Calculated properties

| crystal | symmetry | theory | ρ [g/cm3] | formation energy with respect to competing phases [meV/atom] | E<sub>coh</sub> per atom [eV atom⁻¹] |
|---|---|---|---|---|---|
| rhombohedral BiKS<sub>2</sub> | R-3m | DFT (r2SCAN) | 4.75 | -68 | 3.19 |